Simulation summary

With DFT (r2SCAN), we obtain for a (11-20) slab of OsCrKO6 [P312] (thickness t = 7.6 Å) (remark: not the ground state) a largest spin moment on one atom of 1.584 μB.
Calculations on Ba7Tl13ZnS14 [R3] with MS1 yield a largest spin moment on one atom of 0.106 μB.
Calculations on the point defect V_{Mg}× in SnMgK2Te4 [I-42m] (32-atom supercell) with MGGAC yield a largest spin moment on one atom of 0.256 μB.
With PBEsol+SOC, we obtain for TiVO4 [Imm2] a largest spin moment on one atom of 0.912 μB and a largest orbital moment on one atom, in size of 0.032 μB.
Calculations on the (111) surface of Rb2MnI6 [Fm-3m] (19.2 Å film) with r2SCAN+rVV10 yield a largest spin moment on one atom of 3.861 μB.
Calculations on americium(II) iodide (AmI2) [P21/c] with DFT (PBEsol) yield a largest spin moment on one atom of 6.627 μB.
With r2SCAN+rVV10, we obtain for Ca2MnI6 [R-3] a largest spin moment on one atom of 4.653 μB.
With DFT (r2SCAN), we obtain for a (010) slab of CrNbTe5 [P21/m] (thickness t = 5.7 Å) a largest spin moment on one atom of 3.640 μB.
With DFT (PBEsol), we obtain for PbPoMnO6 [P312] a largest spin moment on one atom of 2.530 μB.
Calculations on K2H2VOF5 [C2/c] with DFT (PBEsol) yield a largest spin moment on one atom of 1.576 μB.
Calculations on Ca4MnHgO6 [C2/m] with DFT (r2SCAN) yield a largest spin moment on one atom of 4.298 μB.
With DFT (PBEsol), we obtain for Zn2CuP2O8 [P-1] a largest spin moment on one atom of 0.624 μB.
Calculations on Na2AuCoO4 [Amm2] with DFT (r2SCAN) (remark: not the ground state) yield a largest spin moment on one atom of 1.623 μB.
Calculations on a (100) slab of MnAuCs2Br6 [I4/mmm] (thickness t = 7.7 Å) with HISS yield a largest spin moment on one atom of 4.139 μB.
Calculations on a (11-20) slab of ilmenite-type nickel(II) titanate (thickness t = 5.0 Å) with DFT (r2SCAN) (remark: not the ground state) yield a largest spin moment on one atom of 1.648 μB.
With DFT (r2SCAN), we obtain for a sheet of Mn2CoO6 a largest spin moment on one atom of 2.691 μB.